Calculated properties

Within rev-vdW-DF2//r²SCAN+rVV10, the reaction [C2H6N]* + MoCl5 → Cl* + [C2H6N]MoCl4 at a full inhibitor layer of (dimethylamino)trimethylsilane (bound by SiMe3(NMe2) + F* → C2H6N* + SiC3H9F; 2.5 per nm²) on non-crystalline HfO2 with an areal fluorine density of 6.7 atoms nm⁻² (1.19 nm² cell) (remark: not checked against measurements; one patch of a glass that a learned potential made; other bonds change too; the slab has a lower form) is found to have a reaction energy (from the separated reactants to the separated products) of -0.97 eV.